Simulation summary

Crystal; Space group; System; Functional; Remark; Result
Pt3AuBi8; R-3; on the lattice of Pt3AuSb8; r²SCAN; -; "mean nearest-neighbor separation 2.696 Å; ⟨dNN⟩ (Bi site, 4-fold coordination) 2.768 Å"
Mg8SSe7; P3m1; -; r²SCAN; -; volume per atom 26 Å3/atom
Ti3Ni2Si3Ge; Cm; -; r2SCAN-L; doubtful: it includes the strain energy of another functional's geometry; ΔHf -0.6 eV per atom
Na4BaAs2; R-3m; under biaxial strain of +1% in the (10-10) plane; HSE12; -; calculated lowest direct bandgap 1.360 eV
LaAu4Cd3; P4/mmm; -; r2SCAN+D3(BJ)-ATM+SOC; doubtful: it includes the strain energy of another functional's geometry; ΔHf -0.3 eV per atom
HfZnBi; I4/mmm; +4.5% shear strain between [110] and [001]; PET-OMAD-S (machine-learned potential); -; "strain energy per atom 4.774 meV/atom; shear stress 1.645 GPa"
HfAuGa; P-62m; -; optB88-vdW; -; electronic DOS in a window of about ±0.2 eV centered on the Fermi energy 0.605 states/eV per atom
Ba2SrIn3Sn3H3; R3; -; HSE; -; ΔHf -0.5 eV per atom
NaBaTiBiO6; F-43m; under biaxial strain of -0.5% in the (001) plane; HSE; doubtful: two programs disagree under PBEsol; calculated bandgap 2.4 eV
Pb3ZrTi2O9; P4/mmm; external pressure of 3 GPa; r²SCAN; -; mh* (harmonic average over directions) 0.454 m_e
CuPtNi2Al2; Amm2; ε_[001] = -0.8%, uniaxial; r²SCAN; -; "maximum distance from Cu to its first-shell neighbors 2.651 Å; average strain perpendicular to the loading direction 0.300 %"
hcp Ru; P63/mmc; -1.5% uniaxial strain along [11-20]; PBEsol+DMFT; -; "maximum dynamically screened moment of a d shell in the paramagnetic state 0.090 μ_B; largest equal-time local magnetic moment of any d shell 1.582 μ_B; effective mass enhancement 1.183"